Computed values

Task: estimate the SG4 result for the (001) surface of La-Au compound La₂Au (Pnma, #62) (18.8 Å film).
Answer: computed energy gap 0.00 eV

Q: What does DFT-HSE06 give for Hg₄MgSTe₄(010) (Imm2, #44) (9.1 Å film)?
A: The computed energy gap is 1.49 eV.

Task: estimate the DFT-r2SCAN result for Ti6Ru5Ir (Immm).
Answer: length of lattice vector a 4.344 Å, b-axis lattice constant 6.136 Å, c 13.02 Å, calculated density 9.425 g/cm^3, mean distance to the closest neighbouring atom 2.647 Å and shortest interatomic contact 2.644 Å

Q: What does SevenNet-0 (machine-learned potential) give for the (112̄0) surface of Co-Ni-Cu compound Co₂NiCu₃ (P3m1, #156) (4.9 Å film)?
A: The surface formation energy is 1.86 J/m^2.